formula, space group, case, experimental value, theory, remark, result
PdCuSi₂Ge₂, R3m, -, -, PET-OMat-S (machine-learned potential), doubtful: the cell and its end members may not have kept one structure, "energy of mixing ΔE_mix (reference states: PdCuSi₄ and PdCuGe₄, both in space group R3̄m) 22.98 meV/atom"
antifluorite K2O, Fm-3m, "neutral Cu interstitial, 48-atom cell", -, PBE, -, cell spin magnetic moment 1 μB; largest local magnetic moment (spin contribution) 0.391 μB
Si₂CO₆, C2, "point defect Al_{C}, on 1 of 4 sublattice sites", -, PBEsol, -, largest local magnetic moment (spin contribution) 0.114 μB
Ga3AlO6, R3, "Pb substituting for Al, 1 in 4", -, PBEsol, doubtful, cell spin magnetic moment 0.926 μB
(001)-oriented ullmannite-type PdSbS surface, -, 12.5-Å-thick slab, -, PBE, -, electron affinity 4.76 eV
In (indium), Fm3̄m, "neutral point defect Oᵢ, 27-atom supercell, referenced to the pure elements", -, PBE, -, formation energy E_f -1.80 eV
Ge₇C, P4̄3m, -, -, BLYP, -, electronic density of states near the Fermi level (within about 0.4 eV) 0.083 states/eV per atom
Y₄Bi₂NbSbO₁₄, C2/m, -, -, PBEsol, doubtful: it includes the strain energy of another functional's geometry, enthalpy of formation -2.64 eV/atom
CuInTe2, P-4m2, "sheet, 3 layers", "bulk CuInTe2 (chalcopyrite, I-42d): band gap = 0.95 eV (298 K)", r2SCAN+D3(BJ), -, computed band-gap energy 0.59 eV
Al2B3N5, R3m, "Si substituting for Al (site 2 of 2), 1 in 8", -, LDA, doubtful, cell spin magnetic moment 0.120 μB; largest local magnetic moment (spin contribution) 0.003 μB
InGaP2, P3m1, "(11-20) surface, 4.0 Å film", "bulk Ga0.5In0.5P (alloy, F-43m): band gap = 1.9 eV (298 K, direct, random alloy (disordered Ga/In))", HSE06@PBE, -, computed smallest direct gap 2.686 eV
Ga₂Al₂SiGeO₁₀, P1, -, -, r²SCAN, -, CBM effective mass 0.40 m₀